* BaYAgSe3 [Cmcm], Ba on Ag's site: HSE06 transition level above valence band (+1/0) 2.03 eV, transition level below conduction band (+1/0) 0.04 eV
* monoclinic RhBi2, (100) surface, Bi termination above Rh: r²SCAN surface energy 0.75 J/m²
* GdV0.75Cr0.25O3 [Pnma], random alloy: r2SCAN+U mean nearest neighbour distances (V–O) 2.02 Å, mean nearest neighbour distances (Cr–O) 2.00 Å
* wurtzite GaN [P63mc], As on N's site next to Be on Ga's site: r²SCAN (remark: As_N–Be_Ga(+4) can rearrange into a lower defect; As_N–Be_Ga(+4) has rearranged away from the named sites; As_N–Be_Ga(+4) may not be converged; As_N–Be_Ga can rearrange into a lower defect) metastable transition level above valence band (+4/+3) -0.21 eV
* spinel ZnIn2O4 [Fd-3m], (111) surface, ending in half a plane of In over Zn: r²SCAN outer atoms move out from slab middle (In) 0.02 Å
* orthorhombic Y3CoO6 [Cmc21], (100) surface, half a layer of O termination above Y, half a layer of O and YCoO2: r2SCAN+U theoretical gap at face 1.99 eV
* monoclinic Bi2MgS4 [C2/m], V_Bi, site 4i at 0.35 0 0.14, in the growth that favours it most: r2SCAN with HSE06 band edges formation energy with Fermi level at valence band top (charge +1) 0.85 eV, formation energy with Fermi level at valence band top (charge 0) 2.35 eV, formation energy with Fermi level at valence band top (charge -1) 2.56 eV, formation energy with Fermi level at valence band top (charge -3) 4.46 eV
* monoclinic LuY3O6 [C2], H_i, in the growth that favours it most: r2SCAN with HSE06 band edges formation energy with Fermi level in mid gap 0.90 eV
* tetragonal SrBiSe2F [P4/nmm], V_Se, site 2c at 0.25 0.25 0.81, in the growth that favours it most: r2SCAN+rVV10 with HSE06 band edges (remark: further charges may be stable; By its imaginary polar vibration the perfect crystal would distort at 0 K, and these numbers are for the undistorted form) formation energy with Fermi level at valence band top (charge +2) -0.82 eV, formation energy with Fermi level at valence band top (charge +1) 0.17 eV, formation energy with Fermi level at valence band top (charge 0) 1.17 eV
* Ba2ZnSe3 [Pnma], (101) surface, ending in half a plane of Zn over 2 Se: r2SCAN+rVV10 surface energy 0.67 J/m²
* tetragonal ordered CdTe0.5Se0.5 [P-4m2], (001) surface, half a layer of Cd termination above Se, from the bulk band edges: r2SCAN+rVV10 ionization energy 5.51 eV
* monoclinic Mg4W2O9 [C2/c], (100) surface, Mg2O termination above 2 O and W2O2, from the bulk band edges: r2SCAN+U electron affinity 1.77 eV
* hexagonal ordered Sr0.5Ca0.5P [P-62m], Ge_P, site 2e at 0 0 0.19: HSE06 transition level above valence band (+1/0) 0.10 eV, transition level below conduction band (+1/0) 1.03 eV, transition level above valence band (0/-1) 0.56 eV, transition level below conduction band (0/-1) 0.58 eV
* mullite-type LaMn2O5, (100) surface, LaO2 termination above MnO2: r2SCAN+U mean surface energy 1.10 J/m², filled surface states above valence top 0.24 eV, mean tensile surface stress averaged over directions -0.5 N/m
* vysotskite (PdS) [P42/m], (100) surface, Pd termination above 2 S: r²SCAN work function 5.65 eV
* GaAlF6 [R-3], S on F's site: r2SCAN with HSE06 band edges (remark: further charges may be stable) zero phonon line (hole capture at charge -1) 6.04 eV, relaxation energy (hole capture at charge -1) 1.46 eV, mean phonon energy (hole capture at charge -1) 58 meV, lower bound on the Huang Rhys factor (hole capture at charge -1) 25.1, classical barrier to nonradiative capture (hole capture at charge -1) 3.58 eV, emission peak if radiative (hole capture at charge -1) 4.58 eV